Calculated properties

protolytic cleavage of a ligand from ScCl3 by CH3C(O)OH yielding Sc(CH3C(O)O)Cl2 and HCl in the gas phase; PBE0-D3(BJ)//ωB97X-D3(BJ) (remark: the same calculation in ωB97M-V missed its lab check on transition metals' reaction enthalpies); reaction enthalpy at 298 K -65.3 kJ/mol
polar orthorhombic (Pca21) HfO2 with Ti on 6.25% of the cation sites, (001) film at 0% biaxial strain, one quasi-random Hf30Ti2O64 cell, lowest unconstrained path found for polarization reversal in 32 formula units; LDA (remark: not checked against measurements); switching barrier 34.4 meV per formula unit
the gas-phase dissociative ionization e⁻ + SeH(NEt2) → Se(NEt2)⁺ + H + 2 e⁻; ωB97M-V//ωB97X-D3(BJ) (remark: not checked against measurements); thermochemical threshold energy at 0 K 10.22 eV
(110) face of hydroxylated rutile SnO2 (terminal OH: 4.7 nm⁻², bridging OH: 4.7 nm⁻²) with 7.0 OH nm⁻² replaced by Br, reaction OH(surface) + 1/2 Br2(g) → Br(surface) + 1/2 O2(g) + 1/2 H2(g), 1.29 nm² surface cell; r²SCAN+rVV10 (remark: not checked against measurements; sensitive to the slab's thickness); mean reaction energy (from zero up to this coverage) 1.82 eV
In-Ga-Zn oxide (amorphous, 1:1:4 metal atomic ratio), Zn atom (bonded to 4 O; 3.86 Å from the defect) at an O vacancy with one H 4.2 Å away (charge -1; as H on metal; the missing O was bonded to 1 In and 3 Zn; the metals nearest to the vacant site are Ga at 1.5 Å, In at 1.8 Å, Zn at 2.5 Å, Zn at 2.6 Å and Zn at 3.3 Å); LAK on r²SCAN geometries (remark: such values missed their lab check; a learned potential made the glass; metals trap two of the electrons, and in HSE06 such forms are almost never as stable as charge +1; the sign means little, as η is near 1); quadrupole coupling C_Q of ⁶⁷Zn 21.9 MHz
isolated Ag adatom on Au(100); r²SCAN+rVV10; distance to the nearest Au atom (at its lowest site) 2.72 Å; height above the clean surface's outermost atom (at its lowest site) 1.69 Å; Bader charge (at its lowest site) 0.24 e; magnitude of its Hirshfeld spin moment (at its lowest site) 0.00 μB
O2/Ir(100); rev-vdW-DF2 (remark: this method missed its lab check); adsorption energy (negative if bound) -2.00 eV; formation energy (against H2O(g) and H2(g)) 2.85 eV
titanium disilicide (TiSi2) (space group Cmcm, No. 63), freestanding 1.58 nm thick membrane with (010) surface orientation, made, slab of 11 atomic planes cleaved to leave Si 1.99 Å above the underlying Ti plane on each face, conduction along [001] at 300 K; r²SCAN (remark: not checked against measurements); ballistic conductance per width (Fermi level shifted by -0.2 eV) 12.9 G₀/nm; ballistic conductance per width (Fermi level shifted by -0.1 eV) 12.1 G₀/nm; ballistic conductance per width (Fermi level shifted by +0.1 eV) 9.97 G₀/nm; ballistic conductance per width (Fermi level shifted by +0.2 eV) 10.4 G₀/nm